Calculated properties

gas-phase dissociative ionization e⁻ + APTES → CH3CH2OSi(CH2CH2)(OCH2CH3)2⁺ + CH2NH2 + 2 e⁻, parent molecule: (3-aminopropyl)triethoxysilane by B2GP-PLYP-D3(BJ)//ωB97X-D3(BJ) (remark: not checked against measurements) -> thermochemical threshold energy at 0 K 9.55 eV
Si_2O≡Si dangling bond near the Si(001)/HfO₂ interface, 0.6 Å into the Si from interface 2, the lower (001) face of Si against HfO2, total charge 0, reaction: Si-H + H′2 → Si-H′ + HH′ by r2SCAN+rVV10 (remark: one path at one site in one model; the same calculation in HSE06 missed its lab check) -> energy of the transition state relative to the neutral passivated site alone and H2 in the gas 2.05 eV
amorphous SiO2 with 4.1 OH per nm², reaction OH* + pyrrole → NC4H4* + H2O, 1.45 nm² cell by ωB97M-V//r2SCAN+rVV10 (remark: r2SCAN+rVV10 missed its lab check on barriers; an approximate top, which may be no true saddle; one patch of a glass that a learned potential made; the slab has a lower form) -> transition-state energy (relative to the separated reactants) 0.90 eV
gas-phase dissociation GeH3(OSiMe3) → GeH2(OSiMe3) + H by r2SCAN-D4//ωB97X-D3(BJ) (remark: not checked against measurements) -> bond dissociation energy at 0 K 3.39 eV